## rutile SnO₂ in No. 136, nitrogen on the oxygen site (NO)
HSE06 results
remark: this charge state isn't settled
shortest N–Sn bond length, q = +1: 2.11 Å
distance of the N atom from the lattice site, charge +1: 0.12 Å
shortest N–Sn bond length, q = 0: 2.11 Å
distance of the N atom from the lattice site, charge 0: 0.02 Å
shortest N–Sn bond length, q = -1: 2.00 Å
distance of the N atom from the lattice site, charge -1: 0.01 Å